* polar orthorhombic Hf0.5Zr0.5O2 (space group 29) with cation-site Ca at 3.12% and compensating O vacancies on 1.56% of the O sublattice, on a (001) polar-phase template at -1% epitaxial strain, in its own energetically favored orientation, one Zr16Hf15CaO63 quasirandom configuration: r²SCAN+rVV10 effective coordination number of Ca 5.9, mean bond length of Ca 2.287 Å, effective coordination number of Hf 6.7, mean bond length of Hf 2.121 Å, effective coordination number of Zr 6.7, mean bond length of Zr 2.135 Å
* polar orthorhombic HfO2 (space group 29) with cation-site Ca at 3.12% and compensating O vacancies on 1.56% of the O sublattice, on a (001) polar-phase template at -3% epitaxial strain, in its own energetically favored orientation, one Hf31CaO63 quasirandom configuration: r²SCAN+rVV10 effective coordination number of Ca 5.9, mean bond length of Ca 2.284 Å, effective coordination number of Hf 6.7, mean bond length of Hf 2.119 Å, effective coordination number of O 3.4, mean bond length of O 2.120 Å
* ZrO2:Ca (3.12 cat%) in the monoclinic P21/c phase with compensating V_O on 1.56% of sites, on a (001) polar-phase template at 0% epitaxial strain, in its own energetically favored orientation, one Zr31CaO63 quasirandom configuration: r²SCAN+rVV10 effective coordination number of Ca 5.9, mean bond length of Ca 2.273 Å, effective coordination number of Zr 6.6, mean bond length of Zr 2.138 Å, effective coordination number of O 3.4, mean bond length of O 2.140 Å
* ZrO2:Ca (3.12 cat%) in the monoclinic P21/c phase with compensating V_O on 1.56% of sites, cell and ions relaxed to zero stress, single Zr31CaO63 SQS cell: r²SCAN+rVV10 effective coordination number of Ca 5.9, mean bond length of Ca 2.273 Å, effective coordination number of Zr 6.6, mean bond length of Zr 2.139 Å, effective coordination number of O 3.4, mean bond length of O 2.143 Å